Computed values

## the reaction MoHCp(CO)3* → MoH(cyclo[CCHCHCHCH])(CO)3* + H* on Mo(110) precovered with 9.1 CO per nm², 1.75 nm² cell
r²SCAN+rVV10//rev-vdW-DF2 results
remark: the same calculation in rev-vdW-DF2 missed its lab check on clean surfaces' barriers; the barrier may be too high, as the path starts above the reactants' lowest state; a lower path, on which other bonds change too, may exist; any barrier to entering the layer is left out
energy of the transition state relative to the gas-phase reactant: -1.58 eV

## reaction Ir(Me-amd)(CO)2* → Ir(CO)2* + Me-amd* on Ir(111) precovered with 11.2 Al per nm², 1.61 nm² cell, Me-amd: N,N'-dimethylacetamidinate
r²SCAN+rVV10//rev-vdW-DF2 results
remark: the same calculation in rev-vdW-DF2 missed its lab check on clean surfaces' barriers; the surface itself rearranges; the search may have missed a lower arrangement of the layer
energy of the transition state relative to the gas-phase reactant: -4.51 eV

## the reaction CO2* → CO* + O* on Al/Ru-terminated RuAl(110)
RPBE//rev-vdW-DF2 results
energy of the transition state relative to the gas-phase reactant: 0.28 eV

## the reaction Ru(C2H5)Cp(CO)2* → Ru(C2H4)Cp(CO)2* + H* on Ru(0001) precovered with 3.1 C2H5 per nm², 1.59 nm² cell
rev-vdW-DF2 results
remark: this method missed its lab check on clean surfaces' barriers; the barrier may be too high, as the path starts above the reactants' lowest state; any barrier to entering the layer is left out
energy of the transition state relative to the gas-phase reactant: -1.58 eV

## Rh(CH2CHCH2)3(ads) → Rh(CH2CHCH2)2(CH2CHCH)(ads) + H(ads) on Rh(211) at a CO precoverage of 7.3 nm⁻², 1.78 nm² of surface per periodic cell
rev-vdW-DF2 results
remark: this method missed its lab check on clean surfaces' barriers; the barrier may be too high, as the path starts above the reactants' lowest state; any barrier to entering the layer is left out
energy of the transition state relative to the gas-phase reactant: -1.69 eV

## reaction Cu(hfac)(cod)* → Cu(hfac)* + cod* on Al-terminated θ-CuAl2(001) precovered with 21.9 Cu per nm², 1.83 nm² cell, cod: 1,5-cyclooctadiene, hfac: hexafluoroacetylacetonate
rev-vdW-DF2 results
remark: this method missed its lab check on clean surfaces' barriers; the barrier may be far too high, as the path may not begin at the reactant's lowest pose; counts from the reactant's rearranged layer; the top may be too high, as its layer is in a higher form than the reactant's; the layer is metastable; only an estimate, as no saddle converged
energy of the transition state relative to the gas-phase reactant: -1.65 eV

## reaction Co(tmeda)Cl2* → Co(tmeda)Cl* + Cl* on Si-terminated CoSi2(111) precovered with 5.4 CH3 per nm², 1.49 nm² cell, tmeda: tetramethylethylenediamine
r²SCAN+rVV10//rev-vdW-DF2 results
remark: the same calculation in rev-vdW-DF2 missed its lab check on clean surfaces' barriers; the surface itself rearranges; the barrier may be too low, as DFT didn't follow the whole path; any barrier to entering the layer is left out
energy of the transition state relative to the gas-phase reactant: -1.69 eV